Computed values

| Compound | Space group | System | measured | Method | Surface energy [J/m2] |
|---|---|---|---|---|---|
| MgO | F-43m | (110) surface, 6.4 Å film | MgO (Fm-3m): mean surface energy = 1.04 J/m² (powder, smoke particles, heat of solution) | PET-OMAD-S (machine-learned potential) | 1.44 |